| Compound | System | Functional | Remark | Binding energy for Fermi level at the host's own trapped hole's level (isolated defects minus complex) [eV] |
|---|---|---|---|---|
| m-hafnium(IV) oxide | C–Mg complex (C_O–Mg_Hf) | DFT-HSE06 | the host may rearrange around C_O–Mg_Hf(+4); C_O–Mg_Hf(+4) may not be converged; the host may rearrange around C_O(+6); C_O(+6) may not be converged; the host may rearrange around Mg_Hf(+2) | 1.18 |